Calculated properties

With HSE06, we obtain for an O vacancy in amorphous InGaZnO4 of low density (4.75 g/cm³) (168-atom sample no. 4, Fermi level at the conduction band minimum, against ½O2) (remark: a learned potential made the glass; not checked against measurements; corrected for the glass's own relaxation) a formation energy at the most stable site in charge state 0 of 2.38 eV.